Calculated properties

orthorhombic WTi₂Ge₆ [C222, #21], -1.5% biaxial strain in the (001) plane
functional: MACE-MPA-0 (machine-learned potential)
strain energy: 6.064 meV atom⁻¹
direction-averaged in-plane stress σip (positive for tension): -4.248 GPa

In6SbBi5 [Pmm2], +1% biaxial strain in the (001) plane
functional: PBE
strain energy: 1.159 meV atom⁻¹
direction-averaged in-plane stress σip (positive for tension): 0.598 GPa

hexagonal CuCo [P6̄m2, #187], +2.25% biaxial strain in the (10-10) plane, other dimensions held
functional: MACE-MPA-0 (machine-learned potential)
strain energy: 11.67 meV atom⁻¹
direction-averaged in-plane stress σip (positive for tension): 6.913 GPa

orthorhombic Sn₄GeSi₃ [Pmm2, #25], +2.4% biaxial strain in the (010) plane
functional: PBE
strain energy: 10.54 meV atom⁻¹
direction-averaged in-plane stress σip (positive for tension): 2.386 GPa

In3GaN4 [Pm], +1.5% biaxial strain in the (001) plane
functional: CHGNet 0.3.0+D3(BJ) (machine-learned potential)
strain energy: 2.696 meV atom⁻¹
direction-averaged in-plane stress σip (positive for tension): 1.952 GPa

monoclinic Mo₄Te₇S [Cm, #8], +3% biaxial strain in the (001) plane, other dimensions held
functional: rev-vdW-DF2
remark: doubtful
strain energy: 11.78 meV atom⁻¹

BO2N, sheet, +1% uniaxial strain in its plane, at right angles to a shortest lattice vector
functional: rev-vdW-DF2
strain energy: 0.665 meV atom⁻¹
2D uniaxial stress σ (positive in tension): 1.304 N/m

orthorhombic Ta₃CN₂ [Pmm2, #25], -1.6% uniaxial strain along [100]
functional: PET-OMAD-S (machine-learned potential)
strain energy: 5.347 meV atom⁻¹
applied uniaxial stress (σ > 0 for tension): -9.489 GPa

GaSe, 2D slab, +1.2% biaxial strain in its plane
functional: AM05
strain energy: 2.505 meV atom⁻¹
mean normal membrane stress (tension positive): 0.996 N/m

low clinoenstatite MgSiO₃, +2.4% uniaxial strain along [100]
functional: PBEsol
strain energy: 3.424 meV atom⁻¹
applied uniaxial stress (σ > 0 for tension): 4.432 GPa

ZrWS₄, 2D slab, +1% uniaxial strain in its plane, at right angles to a shortest lattice vector, other dimensions held
functional: GFN1-xTB (tight binding)
strain energy: 0.664 meV atom⁻¹
2D uniaxial stress σ (positive in tension): 0.732 N/m

wurtzite-derived ZnSiN₂, -1.5% uniaxial strain along [010]
functional: PET-OMAD-S (machine-learned potential)
strain energy: 2.117 meV atom⁻¹
applied uniaxial stress (σ > 0 for tension): -4.373 GPa